Computed values

When ScBi2BO6 in R3 is calculated with LAK, the hole effective mass (harmonic mean over directions) is 1.422 m₀.
We ran r2SCAN on K6SbBi in P-6m2 (remark: doubtful) and found that its hole effective mass (harmonic mean over directions) is 1.284 m₀.